DFT results

Bi1 S4 Tl2 Y1 [P2/m, #10] by PBEsol → calculated largest energy gap near the Fermi level 0.570 eV, calculated energy separation between the highest filled and lowest empty states 0.570 eV
F6 Mg1 Pd1 [R-3, #148] by r2SCAN+D3(BJ)-ATM → calculated bandgap energy 2.5 eV
4H-Ge [P6$_3$/mmc, #194], palladium on a lattice site (site 2 of 2), 1/32 substitution by TM (remark: doubtful: it includes the strain energy of another functional's geometry) → energy of substitution 0.8 eV
Cu1 La1 Pd1 Y1 [F-43m, #216] by PET-OMat-S (machine-learned potential) → v$_L$ (polycrystal) 3.694 km/s, speed of sound (shear waves, polycrystal) 1.708 km/s, elastic Debye temperature θ$_D$ 201.1 K